First-principles data

HfSe3Te3Zr2, ultrathin sheet | vdW-DF3-opt2 | electronic density of states near the Fermi level (within about 0.4 eV) 0.202 states/eV per atom
geikielite (MgTiO3) (R-3), Cr substituting for Ti, 1 in 8 | r2SCAN+rVV10 | substitution energy 4.1 eV
YCuSi (P63/mmc) | DFT (LDA) (remark: doubtful: it includes the strain energy of another functional's geometry) | ΔE_f -0.7 eV/atom
BiInSn (#107), (100)-oriented surface, 7.2 Å thick film | DFT (r2SCAN) (remark: doubtful) | electronic density of states near the Fermi level (within about 0.2 eV) 0.319 states/eV per atom
PtSSe (Cm), sheet, 2 layers | r2SCAN+D3(BJ) (remark: doubtful) | E_vac − E_CBM 4.5 eV
RhSbSe4 (#12), ultrathin sheet, 1L | HSE06+D3 | theoretical band gap E_g 1.3 eV
K2NaRhF6 (Fm-3m), (110) surface, 5.9 Å film | DFT (r2SCAN) | E_vac − E_CBM 2.8 eV
Cu3SbS4 (Pmn21), Ge substituting for Sb, 1 in 4 | hybrid DFT (HSE06) (remark: doubtful: it includes the strain energy of another functional's geometry) | substitution energy -0.6 eV
ordered In0.4Al0.6As (#8) | PET-MAD-S 1.6 (machine-learned potential) (remark: without LO-TO splitting) | top zone-centre optical mode 361 cm-1
CrO4Sc (#63), vanadium substituting for Cr, substitution level 1/6 | DFT-PBEsol | electronic density of states near the Fermi level (within about 0.4 eV) 0.340 states/eV per atom | spin polarization P close to the Fermi level 95.02 % | net μ_spin per cell 5 μ_B | largest atomic spin magnetic moment 0.753 μ_B
CuSTl (#129) | DFT (LDA) (remark: without LO-TO splitting) | top zone-centre optical mode 279 cm-1
SnGe3O6 (R3) | r2SCAN+rVV10 | ΔE_f -1.6 eV/atom
BrI2La (#11), (001)-oriented surface, 15.0 Å thick film | GW (G0W0 from r2SCAN) | theoretical minimum direct band gap 5.476 eV
HgZn4Te5 (Imm2) | r2SCAN+rVV10 | hole effective mass (harmonic mean over directions) 0.222 m_e
chalcopyrite-type zinc tin phosphide, Ti_Zn, substitution level 1/8 | MS2 (remark: doubtful: it includes the strain energy of another functional's geometry) | substitution energy 0.2 eV
AlInN3Sc (#15) | DFT-PBEsol (remark: without LO-TO splitting) | top zone-centre optical mode 650 cm-1
Au2BaCa3Cl2O4 (#6) | hybrid DFT (HSE06) | Debye temperature from elastic constants 240.5 K
Cu2O3Si (#36), (110)-oriented surface, 4.7 Å thick film | hybrid DFT (HSE06) | mean distance to the closest neighbouring atom 1.703 angstrom | extent of the slab's atomic coordinates along the surface normal 3.990 angstrom | minimum distance between any two atoms 1.580 angstrom
CaPtGe (P213), (001) surface, 12.9 Å film | DFT-PBEsol | theoretical band gap E_g 0.0 eV
AlCr2 (#164) | WC | theoretical band gap E_g 0.0 eV
Co3PtSi8Ti2W2 (#12) | PET-OMat-S (machine-learned potential) (remark: doubtful: the cell and its end members may not have kept one structure) | ΔE_mix vs. P2/m TiWPt2Si4 and P2/m TiWCo2Si4 2.154 meV/atom
Ba3Se3SrTe (#47) | DFT (r2SCAN) | average distance d_avg from Sr to the 6 nearest atoms 3.306 angstrom
BaCa2Mg2Sn2 (R-3m) | hybrid DFT (HSE06) | electronic density of states near the Fermi level (within about 0.2 eV) 0.188 states/eV per atom
Sc2GaBN4 (P1) | DFT (r2SCAN) (remark: doubtful: a reported test of magnetic order or of stability may not show what is said of it) | calculated density 3.934 g/cm^3 | mean distance to the closest neighbouring atom 1.753 angstrom